Calculated properties

NiCu5Al2 (space group P4/mmm), neutral Al vacancy (next to 8 Cu and 4 Ni), 32-atom cell / r2SCAN meta-GGA / average nearest-neighbor outward relaxation at the defect site: -0.027 Å / largest displacement of a host atom: 0.054 Å
ZrTi₂O₆ (zirconium titanium oxide) (space group C2), neutral Zr_{Ti}, 36 atoms per supercell / DFT (PBEsol) / average nearest-neighbor outward relaxation at the defect site: 0.137 Å / largest displacement of a host atom: 0.310 Å
Mg-Sc-Pd compound MgScPd₆ (space group P4/mmm), neutral Mg_{Pd} (next to 8 Pd and 4 Sc), 32 atoms per supercell / r2SCAN meta-GGA / average nearest-neighbor outward relaxation at the defect site: 0.009 Å / largest displacement of a host atom: 0.137 Å
Al5P4As (space group Cm), neutral P vacancy (site 3 of 4), 50-atom cell / HSE06 hybrid DFT / average nearest-neighbor outward relaxation at the defect site: -0.166 Å / largest displacement of a host atom: 0.468 Å